DFT results

ordered InP0.5Sb0.5 [No. 1], Bi_Sb (site 2 of 2), 1 in 9; PBEsol; energy of substitution 0.3 eV
W3MoSe7Te [Pm], Cl substituting for Se (site 5 of 7), 1 in 28; rVV10; energy of substitution 0.8 eV
Sc5Ga3 [No. 12], In_Ga (site 2 of 2), 1 in 12; PBEsol; energy of substitution 0.5 eV
KLaS2 [R-3m], Ti substituting for La, 1 in 7; HSE06; energy of substitution 2.9 eV
BiSb3S6 [No. 11], Zn_Sb (site 1 of 3), 1 in 12; r2SCAN+rVV10; energy of substitution 0.0 eV
BaH4O2I2 [C2/c], S substituting for I, 1 in 8; HSE06; energy of substitution 2.3 eV
Hf4Zr3N8 [No. 12], Sc_Zr (site 2 of 2), 1 in 6; PBEsol (remark: doubtful); energy of substitution -0.3 eV
Cs2NbClI5 [I4mm], Br substituting for Cl, 1 in 4; HSE06; energy of substitution 0.4 eV
SrIr2B2 [Fddd], C substituting for B, 1 in 12; r2SCAN; energy of substitution 1.6 eV
GaB5P6 [No. 1], Ge_B (site 3 of 5), 1 in 10; LDA (remark: doubtful: it includes the strain energy of another functional's geometry); energy of substitution 2.1 eV
AlB2-type YB2, Ba_Y, 1 in 8; r2SCAN+SOC; energy of substitution 4.9 eV
Sc2HfIn [No. 123], Zr_Sc, 1 in 16; PBEsol; energy of substitution 0.2 eV
AlB2-type TiB2 [No. 191], Al_Ti, 1 in 8; r2SCAN+SOC; energy of substitution 3.6 eV
Ba2Cu4AsSb3 [No. 21], P_Sb (4-fold site), 1 in 9; PBEsol; energy of substitution -0.2 eV
Sc3InAl3N7 [No. 8], Mg_Sc (site 3 of 3), 1 in 9; HSE06 (remark: doubtful: it includes the strain energy of another functional's geometry); energy of substitution 3.9 eV
ZrRuAl [No. 157], Cd_Al, 1 in 9; r2SCAN+SOC (remark: doubtful: it includes the strain energy of another functional's geometry); energy of substitution 1.4 eV
AgAlO2 [Pna21], Br substituting for O (2-fold site), 1 in 16; r2SCAN; energy of substitution 3.5 eV
Ga8Te4Se3S [No. 1], I_Se (site 2 of 3), 1 in 6; LDA (remark: doubtful: it includes the strain energy of another functional's geometry); energy of substitution 0.8 eV
ordered In0.25Ga0.75N [No. 160], Cd_In, 1 in 4; r2SCAN; energy of substitution 2.2 eV
W2TiMoS8 [No. 156], Bi_Mo, 1 in 4; optB86b-vdW (remark: doubtful: it includes the strain energy of another functional's geometry); energy of substitution 6.2 eV
ordered In0.5Ga0.5N [No. 8], Zn_In (site 2 of 4), 1 in 8; vdW-DF3-opt2 (remark: doubtful: it includes the strain energy of another functional's geometry); energy of substitution 1.1 eV
Fe3O4 [No. 38], Ga_Fe (site 1 of 2), 1 in 18; r2SCAN; energy of substitution -0.5 eV
SbSeCl [No. 166], Ge_Sb, 1 in 8; r2SCAN+rVV10 (remark: doubtful: it includes the strain energy of another functional's geometry); energy of substitution 0.5 eV
NbMo3SSe7 [No. 156], Sb_S, 1 in 4; HSE06 (remark: doubtful: it includes the strain energy of another functional's geometry); energy of substitution 2.2 eV
Rh2CuAl [Fm-3m], Pt substituting for Cu, 1 in 8; SevenNet-0 (machine-learned potential); energy of substitution 0.2 eV
alpha-GeSe [Pnma], Si substituting for Ge, 1 in 16; r2SCAN (remark: doubtful: it includes the strain energy of another functional's geometry); energy of substitution 0.5 eV
TeI4 [No. 2], S_I (1-fold site), 1 in 24; PET-OMat-S+D3(BJ) (machine-learned potential); energy of substitution 1.3 eV
AuSb [R-3m], Sn substituting for Sb, 1 in 14; vdW-DF (remark: doubtful: it includes the strain energy of another functional's geometry); energy of substitution -0.3 eV
Zn2Sn2P3Sb [No. 5], Si_Sb, 1 in 4; SOGGA11 (remark: doubtful: it includes the strain energy of another functional's geometry); energy of substitution 0.6 eV
SrPdZnGe2 [I-4m2], Pt substituting for Pd, 1 in 5; WC (remark: doubtful: it includes the strain energy of another functional's geometry); energy of substitution 0.0 eV
Ti2NAs [P63/mmc], Bi substituting for Ti, 1 in 16; r2SCAN+rVV10+SOC; energy of substitution 7.5 eV
TiNbCo4Al2 [No. 115], Ag_Ti, 1 in 4; r2SCAN+rVV10+SOC (remark: doubtful); energy of substitution 1.5 eV